Computed values

GGA-PBEsol run on Ga2Al2P3Sb in P3m1 finished: calculated energy gap between occupied and unoccupied states = 0.000 eV
HISS run on monoclinic strontium tin sulfide Sr2SnS3 in C2/c, monoclinic finished: calculated energy band gap = 2.60 eV
r²SCAN run on CsKIn2I4 in P2/m, neutral Cs vacancy, 32-atom cell, from the pure elements finished: defect formation energy = 3.24 eV
r²SCAN run on β-AgGaO2, (100) surface plane, 10.9 Å thick film finished: calculated minimum direct band gap = 0.724 eV; vs experiment: bulk AgGaO2 (β, Pna21): band gap = 2.1 eV
HSE run on Rb2Cu2STe in Amm2 finished: calculated largest Eg near the Fermi energy = 2.449 eV, calculated energy gap between occupied and unoccupied states = 2.449 eV
RS-DDH run on Ga3Al2As5 in Cm, P substituting for As (site 1 of 5), 1 in 15 finished: calculated largest Eg near the Fermi energy = 1.506 eV, calculated energy gap between occupied and unoccupied states = 1.506 eV; vs experiment: Al0.40Ga0.60As (alloy, F-43m): band gap = 1.92 eV (film, 296 K, band-edge photoluminescence peak energy, composition by AES)
HSE run on cubic cesium indium chromium iodide Cs2InCrI6 in Fm-3m, cubic, (110) surface plane, 16.6 Å thick film (remark: not the ground state) finished: surface energy σ = 0.11 J m⁻²
HSE06+D3 run on monoclinic Hf3S4SeTe in Cm, monoclinic finished: mean interlayer d-spacing = 6.339 Å
PET-MAD-S 1.6+D3(BJ) (machine-learned potential) run on triclinic Ga8Te3SeS4 in P1, triclinic, neutral interstitial Se (Se_i), supercell size: 32 atoms, reference: pure elements finished: defect formation energy = 1.58 eV
LDA run on tetragonal yttrium nickel copper silicide YNiCuSi2 in I-4m2, tetragonal (remark: doubtful: it includes the strain energy of another functional's geometry) finished: formation energy from the elements = -0.76 eV per atom
r²SCAN run on rhombohedral magnesium platinum silicide Mg2Pt3Si in R-3m, rhombohedral, substitutional Pb on the Mg site (PbMg), on 1 of 8 sublattice sites finished: energy of substitution = 2.16 eV
GGA-PBEsol run on FeGe2 in I4/mcm, Os substituting for Fe, 1 in 8 finished: cell parameter a = 5.834 Å, c-axis lattice parameter = 4.940 Å, mean dopant–neighbour distance over the 10 closest atoms = 2.565 Å, relative variation of the volume per atom = 2.207 %
GGA-PBEsol run on hexagonal ScTi2Zn6 intermetallic in P6/mmm, hexagonal, (10-10) surface plane, 6.4 Å thick film finished: surface energy σ = 1.78 J m⁻²
LDA+SOC run on tetragonal magnesium gold antimonide MgAuSb in I-4m2, tetragonal, substitutional Sn on the Sb site (SnSb), 25% Sn doping, -2% biaxial strain in the (001) plane finished: DOS within ~0.4 eV of EF = 0.188 states/eV per atom
r²SCAN+rVV10 run on NbCoP in Pnma, (100) surface, 12.1 Å film finished: work function Φ = 4.80 eV
rev-vdW-DF2 run on orthorhombic Ca5Ag2Al intermetallic in Fmmm, orthorhombic, neutral vacancy on the Al sublattice (VAl), supercell size: 32 atoms, reference: pure elements (remark: doubtful: it includes the strain energy of another functional's geometry) finished: defect formation energy = 1.19 eV
HSE run on tantalum sulfide TaS2, substitutional Br on the S site (BrS) in a sheet, on 1 of 24 sublattice sites finished: DOS within ~0.4 eV of EF = 0.197 states/eV per atom
LDA run on MgPbSSe in P-6m2, (11-20) surface, 4.0 Å film finished: ionization potential (IP) = 5.45 eV
PET-OMAD-S (machine-learned potential) run on orthorhombic ordered Hg0.6Zn0.4Te in Imm2, orthorhombic (remark: without LO-TO splitting) finished: highest Γ-point phonon frequency = 179 cm-1
GGA-PBEsol run on rhombohedral Zr2V3Al intermetallic in R-3m, rhombohedral finished: second-order elastic constant C33 = 233.2 GPa, second-order elastic constant C44 = 49.10 GPa, Poisson's ratio (Hill) = 0.363
GGA-PBEsol run on orthorhombic barium ruthenium oxide Ba4Ru3O10 in Cmce, orthorhombic, substitutional P on the O site (PO) (site 1 of 4), on 1 of 20 sublattice sites finished: DOS within ~0.4 eV of EF = 0.502 states/eV per atom, DOS spin polarization near EF = -10.93 %, net spin magnetisation per cell = 2.601 μ_B, max. atomic spin moment ms = 0.475 μ_B
HSE run on hexagonal Mg6MnGa2 intermetallic in P-62m, hexagonal, (10-10) surface plane, 13.9 Å thick film (remark: not the ground state) finished: DOS within ~0.2 eV of EF = 0.423 states/eV per atom, max. atomic spin moment ms = 4.464 μ_B
r²SCAN+rVV10 run on epsilon-MoO3, substitutional P on the Mo site (PMo), 12.5% P doping finished: net spin magnetisation per cell = 1 μ_B, max. atomic spin moment ms = 0.610 μ_B
GGA-PBEsol run on TiV2C in Cmcm, (010) surface, 4.3 Å film finished: calculated energy band gap = 0.00 eV